NaLiMn4S8 in F-43m, at 15 GPa by DFT (PBE) -> net magnetic moment μ 0.7 Bohr magnetons per atom
GeSi6C7 in R3m, No. 160 by DFT (PBEsol) (remark: doubtful: it includes the strain energy of another functional's geometry) -> formation energy from the elements -0.2 eV/atom
GaAl2AsSb2 in P3m1, No. 156, -2% isotropic strain within the (11-20) plane by DFT (PBE) -> ε⊥ (normal to the (11-20) plane) 1.284 %
Y2GaAlN4 in P3m1, No. 156 by DFT (PBE) -> G_VRH 39.58 GPa, VRH Young's modulus 107.4 GPa, elastic constant C11 182.3 GPa, elastic constant C12 85.24 GPa, elastic constant C13 99.54 GPa